Crystal  Symmetry  Method  Result  experiment
potassium hexafluorocobaltate(III)  Fm-3m, cubic  PBEsol  crystal density 2.899 g cm⁻³; average nearest-neighbor distance 2.207 Å; unit-cell parameter a 8.728 Å; mean bond length between the Co site and its 6 nearest neighbours 1.919 Å  density 3.11 g/cm³ (cubic), a = 8.55 Å (cubic)
ScFeBC  P4mm  PBEsol  crystal density 4.848 g cm⁻³; average nearest-neighbor distance 1.835 Å; unit-cell parameter a 3.352 Å; unit-cell parameter c 7.538 Å; mean bond length between the Fe site and its 4 nearest neighbours 2.062 Å  -
BeBaS2  P3m1, trigonal  PBEsol  crystal density 3.478 g cm⁻³; average nearest-neighbor distance 2.329 Å; unit-cell parameter a 3.965 Å; unit-cell parameter c 7.378 Å; mean radius of the first coordination shell around the sulfur site 2.288 Å  -
ordered Sn1.5Si1.5Pb2  Cm, monoclinic  PBEsol  crystal density 6.653 g cm⁻³; average nearest-neighbor distance 2.622 Å; unit-cell parameter a 23.31 Å; b lattice parameter 4.413 Å; unit-cell parameter c 6.400 Å; ∠(a, c) of the conventional cell 105.8 deg  -